Calculated properties

gaseous NEtMe, name: ethylmethylaminyl radical by binary-encounter-Bethe (BEB) theory on G0W0 levels//ωB97X-D3(BJ) (remark: not checked against measurements) -> electron-impact TICS at 10 eV 0.0232 Å², electron-impact TICS at 12 eV 0.323 Å², electron-impact TICS at 15 eV 1.19 Å², electron-impact TICS at 20 eV 3.59 Å², electron-impact TICS at 30 eV 7.27 Å², electron-impact TICS at 50 eV 10.4 Å²
the reaction Mo(cyclo[CCHCHCHCHCH])(C6H6)* → Mo(C6H6)* + cyclo[CCHCHCHCHCH]* on Si-terminated Mo5Si3(110) by harmonic transition-state theory on rev-vdW-DF2 (remark: this method missed its lab check on barriers) -> log10 of the forward rate coefficient in s⁻¹ at 200 °C 5.5, log10 of the forward rate coefficient in s⁻¹ at 300 °C 6.7, log10 of the forward rate coefficient in s⁻¹ at 400 °C 7.6, log10 of the reverse rate constant in s⁻¹ at 300 °C, per site at unit coverages 1.0
SiO2/4H-SiC structure with polar interfaces, added Si atom (bonded to 4 Si at 2.18 to 2.21 Å; 0.4 Å into the 4H-SiC from the interface at the C face (000-1) of 4H-SiC) at Si on C's site (charge 0; 0.4 Å into the 4H-SiC from the interface at the C face (000-1) of 4H-SiC) in a stack by HSE (remark: one small model of the interface) -> silicon partial atomic charge (IAO scheme, ground state) -0.34 e
aqueous cleavage of the Si-C bond of Si(OH)-CH2 at a corner of the cage Si4(CH2)6, whose other corners bear H (a cluster model of SiC) by acid hydrolysis with H3O⁺, with 3 extra water molecules treated explicitly, 1 mol L⁻¹ etchant, via a dissociative pathway by LC-ωPBE-D3(BJ)/SMD//B3LYP-D4 (remark: this method missed its lab check; the change with temperature is unreliable; probably too high, as the hydronium must stay beside the bond) -> log10(k_Eyring/s⁻¹) per bond at 80 °C with 1 mol/L etchant -12.4, log10(k_Eyring/s⁻¹) per bond at 160 °C with 1 mol/L etchant -9.5